| Formula | Method | Shortest C–Rh bond length between adsorbate and surface [Å] | d(C–C) in the adsorbate [Å] | d_C–O of the adsorbed species [Å] |
|---|---|---|---|---|
| CCCO adsorbed on Rh(211) | rev-vdW-DF2 | 1.99 | 1.42 | 1.19 |